First-principles data

According to a mean-field microkinetic model on r²SCAN+rVV10//rev-vdW-DF2 (worse than guessing on published processes), the CpNi(allyl)/SiH$_3$CH$_3$ thermal ALD process for NiSi$_2$ on Si-terminated NiSi$_2$(111) (doses: 10 Pa for 2 s then 100 Pa for 10 s, with 5 s purges) (remark: this model missed its lab check; growth from the precursor alone may be false; the model has no sink for the precursor's carbon, so any that stays limits growth; saturation is unsure, as dense layers rebuild the surface; no growth of NiSi2, with solid C favoured; that may be false, as this functional puts deposition too far uphill; not yet steady) has a net Ni deposition per ALD cycle at 100 °C of 0.00 atoms/nm², a net Si deposition per ALD cycle at 100 °C of 0.00 atoms/nm², a net Ni deposition per ALD cycle at 200 °C of 0.084 atoms/nm² and a net Si deposition per ALD cycle at 200 °C of 0.068 atoms/nm².